Crystal, Case, Theory, Remark, Result
TiSi2O6 in non-crystalline form, "reaction Si-O + H2O → Si-OH + H-O of one molecule with one Si-O bond, at one 1.64 Å bond picked for a low product, with the attacked Si bonded to 4 O, and the leaving O to 1 Si and 1 Ti at an angle of 140° to the bond", transition-state theory on r2SCAN+rVV10, not checked against measurements; a learned potential made the glass; other bonds change too; the search is unsure in glasses with a metal; no tunnelling or back reaction, log10 of the number of reactions per bond per second at 400 °C when equilibrated with the gas at 1 bar 3.6; log10 of the number of reactions per bond per second at 900 °C when equilibrated with the gas at 1 bar 4.2
silicon, "Ga(Si)–Ni(i) complex, charge 0, spin 1/2, about Cs symmetry, nucleus: Si with 4 Si at 2.36 Å, 5.88 Å from the atom with the most spin, mean of 2 alike", DD-PBE0 on HSE06 geometries, -, spin-up minus spin-down electron count in the atom's Voronoi cell 0.018 electrons